DFT results

| Crystal | Symmetry | System | Method | Remark | Result |
|---|---|---|---|---|---|
| hexagonal Laves phase ZrAl2 | - | Si_{Al} (site 1 of 2), 1 in 24 | DFT (PBEsol) | - | ΔE_sub 0.0 eV |
| ordered WS0.25Se1.75 | Cm | 2D form, 1 layer | rev-vdW-DF2 | doubtful | VBM depth below vacuum 5.3 eV |
| TiTaSi4 | P21/m | - | rSCAN | - | electronic DOS in a window of about ±0.4 eV centered on the Fermi energy 0.392 states/eV per atom |
| Cs3RbF4 | Pm-3m | - | AM05 | - | electron effective mass m* 0.43 m0 |
| Ta2NbC3 | P-3m1 | neutral V_{C} (next to 3 Nb and 3 Ta), 24-atom cell | r2SCAN meta-GGA | - | electronic DOS in a window of about ±0.4 eV centered on the Fermi energy 0.348 states/eV per atom |
| B1 InP | - | - | rev-vdW-DF2 | - | electronic DOS in a window of about ±0.2 eV centered on the Fermi energy 0.524 states/eV per atom; mean magnitude of the group velocity on the Fermi surface 7.456 10⁵ m/s |
| RuCoSi2 | P21 | - | DFT (PBE) | - | electronic DOS in a window of about ±0.2 eV centered on the Fermi energy 0.415 states/eV per atom; spin polarization near the Fermi level -18.61 %; maximum atom-resolved spin moment 0.735 Bohr magnetons |
| SnCuO2 | P4/nmm | (100) surface, 7.7 Å film | DFT (PBEsol) | - | average nearest-neighbour interatomic distance 2.014 Å; film thickness measured between the outermost atomic centers 5.949 Å; shortest interatomic distance 1.872 Å |
| anti-K2NiF4-type Ca4Sb2O | - | neutral V_{Ca} (10-fold site), 35-atom cell, from the pure elements | DFT (PBEsol) | - | formation energy 4.0 eV |
| TiPtSeS2Te | - | 2D form | PET-MAD-S 1.6 (machine-learned potential) | - | alloy formation energy referenced to the corresponding TiPtSe3Te and TiPtS3Te sheets -17.20 meV atom⁻¹ |
| CdSiAs2 | - | (11-20)-oriented slab, about 8 Å thick (on the ordered crystal's own axes), with Sb for the outermost As | DFT (PBE) | - | average nearest-neighbour interatomic distance 2.449 Å; thickness d from the bottommost to the topmost atom 8.084 Å; nearest-neighbor distance between a substituted site and the rest of the film 2.502 Å |
| Cs2HI | P4/mbm | - | DFT (PBE) | - | incompressibility 8 GPa |